Formula & Functional & Shortest adsorbate-surface W-W bond length [Å] & Minimum adsorbate–surface C–W distance [Å] & Minimum adsorbate–surface H–W distance [Å] & Maximum W-C bond length within the adsorbate [Å] & Maximum C-C bond length within the adsorbate [Å] & d_W–H of the adsorbed species [Å] \\
\hline
WHCp2 adsorbed on W(110) & rev-vdW-DF2 & 2.64 & 2.20 & 1.90 & 2.41 & 1.51 & 1.83 \\